DFT results

When an O self-interstitial in cubic indium(III) oxide (total magnetization (μB): 1 for q = +1, 0 for q = 0) is calculated with r2SCAN meta-GGA (remark: such energies were too low in their lab check), the vertical emission energy if radiative (electron capture at charge +1) is 0.24 eV.
When bis(ethylcyclopentadienyl)ruthenium adsorbed on a full inhibitor layer of hexafluoroacetylacetone (enol) (bound by Hhfac + NH2* → C5HO2F6* + NH3; 1.7 per nm²), less one molecule per cell, on amorphous Si3N4 with 4.3×10¹⁴ cm⁻² NH2 and 4.3×10¹⁴ cm⁻² NH (supercell area of 1.16 nm²) is calculated with transition-state theory on HSE06-D3(BJ)//r2SCAN+rVV10 (remark: not checked against measurements; one patch of a glass that a learned potential made; the slab has a lower form; with estimated vibrations), the Arrhenius activation energy of molecular desorption (250 °C) is 1.16 eV, the log10 of the rate constant of molecular desorption in s⁻¹ (150 °C) is 4.4, the log10 of the rate constant of molecular desorption in s⁻¹ (250 °C) is 7.1 and the log10 of the rate constant of molecular desorption in s⁻¹ (350 °C) is 8.9.